| Compound | System | Method | Remark | Result |
|---|---|---|---|---|
| O vacancy close to the In₀.₅Ga₀.₅As(110)/Al₂O₃ interface | 4.2 Å into the amorphous Al2O3 from interface 2, the lower (110) face of In0.5Ga0.5As against Al2O3, at a site bonded to 3 Al | HISS | one site in one model; one charge is only metastable; includes a wider rearrangement of the stack; a lower structure may be missing; the same calculation in HSE06 missed its lab check | +2/+1 trap level above the In₀.₅Ga₀.₅As valence band edge 1.17 eV |
| V_As near the In₀.₅Al₀.₅As/In₀.₅Ga₀.₅As(001) interface, with the In₀.₅Al₀.₅As pseudomorphic | z = 9.5 Å into In₀.₅Ga₀.₅As, with z = 0 at interface 2, site surrounded by 2 Ga and 2 In nearest neighbours | HISS | one site in one model; a metastable level in HSE06; the same calculation in HSE06 missed its lab check | +3/+2 trap level above the In₀.₅Ga₀.₅As valence band edge 0.17 eV |
| In_P point defect near the interface of a coherent In₀.₅Ga₀.₅As epilayer on InP(001) | 2.1 Å deep in InP, measured from interface 1, 4-fold coordinated by In | HISS | one site in one model; one charge is only metastable; the same calculation in HSE06 missed its lab check | +2/+1 trap level above the In₀.₅Ga₀.₅As valence band edge -0.08 eV; -1/-2 trap level above the In₀.₅Ga₀.₅As valence band edge 1.04 eV |